Computed values

HSE06-D3(BJ)//r2SCAN+rVV10 with a CCSD(T) cluster correction run on α-cristobalite SiO2(101) with 4.9 single silanols per nm², reaction O-SnI3* + H2O → O-SnI2(OH)* + HI (co-reactant's ligand exchange; following O-H* + SnI4 → O-SnI3* + HI; the grafted Sn is bonded to one O of the surface), 1.63 nm² cell (remark: r2SCAN+rVV10 missed its lab check on barriers; the saddle may be that of another motion) finished: activation barrier (from the adsorbed state) = 1.26 eV, transition-state energy (relative to the separated reactants) = 0.56 eV, reverse barrier (from an intermediate) = 0.28 eV, overall barrier (largest rise from any state to a later one, desorption included) = 1.40 eV
rev-vdW-DF2//r2SCAN+rVV10 run on Ge(001)-(2×1), bare except at the reaction site, reaction CH3* + H* → CH4(g) (recombinative desorption) at neighbouring atoms of two dimers in one row (Ge-CH3 and Ge-H), 2.56 nm² cell (remark: r2SCAN+rVV10 missed its lab check on barriers) finished: activation barrier = 2.49 eV, reverse barrier (from the adsorbed products) = 2.18 eV
RPBE//r2SCAN+rVV10 run on amorphous Si3N4 with 4.3 NH2 and 4.3 NH per nm², etch step (*N)2(*NH)SiF + HF(g) + H2O(g) → (*N)(*NH)SiF2 + *NH + H2O(g) (HF breaking the Si-N back bond (to *N), with H2O as the proton's relay), at the Si that starts bonded to F at 1.61, N at 1.70, N at 1.78 and N at 1.82 Å, whose 1.78 Å bond breaks, 1.16 nm² cell (remark: r2SCAN+rVV10 missed its lab check on barriers; a lower path may exist; its edge-sharing tetrahedra may be unusually reactive; one patch of a glass that a learned potential made; one site of one small amorphous model; the surface is metastable, as it has a lower form) finished: activation barrier (from the adsorbed state) = 2.07 eV